Computed values

## Cu2SiTe3 (No. 5)
r2SCAN meta-GGA results
density: 5.73 g/cm³
cohesive energy: 3.31 eV/atom
experiment: Cu2SiTe3 (cubic): density = 5.47 g/cm³ (possibly tetragonal)

## Sr2Mn2AgAs3 (P3m1)
r2SCAN meta-GGA results
largest atomic moment: 4.11 μB
magnetisation: 0.00 T
size of the spin polarisation at Fermi level: 59 %
lead of parallel spins over the best other order: -270 meV per magnetic atom

## BiCuS2 (Pnma)
r2SCAN meta-GGA results
magnetic moment: 0.00 μB/atom

## Co3Mn7O16 (No. 6)
r²SCAN+U results
remark: the magnetic order is undecided
magnetisation: 0.00 T
lead of parallel spins over the best other order: -32 meV per magnetic atom

## RbOsCl6 (No. 129)
r²SCAN+rVV10 results
computed least direct gap: 1.24 eV

## Lu2MoO4(SeO3)2 (No. 2)
DD-RSH-CAM with spin-orbit coupling results
computed excess of the least direct gap over the band gap by DD-RSH-CAM: 0.11 eV

## CsTiTe2 (No. 166), ISPIN = 1
r2SCAN meta-GGA results
density: 5.52 g/cm³
cohesive energy: 3.43 eV/atom
states at Fermi level: 1.141 per eV per atom

## Ruddlesden-Popper Sr2HfO4 (I4/mmm)
PBE0 results
computed least direct gap: 6.19 eV
density: 6.51 g/cm³
energy above competing phases: 25 meV/atom